DFT results

When aluminum-doped 4H-SiC with a doping concentration of 10^19.6 cm⁻³, grown at 1950 °C, an anion share of 0.5 and a hydrogen pressure of 10^−1 bar is calculated with r2SCAN (remark: hydrogen from H2 or its compound with the anion, whichever gives it the lower chemical potential), the log₁₀(p/cm⁻³) is 18.86, the acceptor binding energy is 0.160 eV and the thermodynamic supersaturation is -0.687 eV.
We ran DFT (r2SCAN) on ScNi2Ga in Fm-3m, No. 225 and found that its ρ is 7.18 g/cc, its energy relative to the most stable decomposition products is 17 meV per atom, its energy of cohesion is 4.60 eV/atom and its N(EF) is 0.57 per eV per atom.
When HfO2: polar orthorhombic HfO2 with 1 Al and 3 H added, and 1 Hf removed, structure 91989b is calculated with PBEsol, the energy referenced to the starting point is -0.89 eV.
We ran DFT (r2SCAN) on LuOs2BC in Cmcm, No. 63 and found that its ρ is 14.61 g/cc, its energy relative to the most stable decomposition products is 83 meV per atom, its energy of cohesion is 7.21 eV/atom and its N(EF) is 0.58 per eV per atom.